DFT results

compound  symmetry  case  functional  calculated Eg [eV]
ordered Sc0.875In0.125N  C2/m, no. 12  ε_biax = -0.5% in the (010) plane  r²SCAN+D3(BJ)-ATM  0.8